Q: What does HSE12s give for the (100) FO4Rb3 surface (space group I4/mmm) (d_slab = 10.1 Å)?
A: The theoretical band gap is 0.00 eV.

Q: What does PBEsol give for NPbTi2 (space group R-3m)?
A: The theoretical band gap is 0.00 eV.

Task: estimate the PBEsol result for a neutral O monovacancy (site 3 of 3) in HfLa2O5 (space group C2/c) (calculated in a cell of 48 atoms).
Answer: theoretical largest eigenvalue gap in the neighborhood of the Fermi level 2.576 eV and theoretical energy gap between occupied and unoccupied states 0.669 eV

Q: What does LDA give for Ga substituting for Zn in Ti2Pt3Zn2 (space group R-3m) (1 in 8)?
A: The density of states N(E) averaged over approximately EF ± 0.4 eV is 0.621 states/eV per atom.

Q: What does r2SCAN give for the (010) surface of NaO2Br (space group P21/c) (17.0 Å film)?
A: The surface energy is 0.20 J/m^2.

Task: estimate the r2SCAN result for Nb-site Ti in Fe9LaNb2 (space group C2/m) (1 of 6 replaced) (remark: doubtful).
Answer: substitution energy E_sub -0.66 eV

Task: estimate the PBEsol result for the (001) SiZr2 surface (space group I4/mmm) (d_slab = 7.6 Å).
Answer: surface energy 1.98 J/m^2

Task: estimate the HSE06 result for the (100) surface of MoPt2 (space group Immm) (8.2 Å film).
Answer: density of states N(E) averaged over approximately EF ± 0.2 eV 0.446 states/eV per atom

Task: estimate the HSE06 result for a neutral Cd monovacancy in Al2CdS3Se (space group P1) (calculated in a cell of 35 atoms).
Answer: mean radial displacement of the defect's first coordination shell (positive outward) -0.351 Å and displacement d_max of the most displaced host atom 1.018 Å

Q: What does HSE06 give for Pb substituting for Al (site 3 of 5) in Ga2Al5Sb7 (space group R3m) (6.67% Pb) (remark: doubtful)?
A: The M_tot per cell is 0.999 Bohr magnetons.

Task: estimate the PET-MAD-S 1.6 (machine-learned potential) result for a neutral Cu-on-Ag antisite (12-fold site) in AgCu2 (space group C2/m) (supercell size: 36 atoms, chemical potential limit: Ag-rich).
Answer: E_form 0.27 eV

Q: What does r2SCAN give for the (111) L12 AgPd3 surface (d_slab = 6.8 Å)?
A: The surface energy is 1.39 J/m^2.